Task: estimate the r²SCAN result for La_{Hf} in ordered Hf0.5Zr0.5O2 (Cmmm, No. 65).
Answer: distance from the La atom to its nearest neighbour, O (charge +1) 2.28 Å and displacement of the La atom from the lattice site (charge +1) 0.48 Å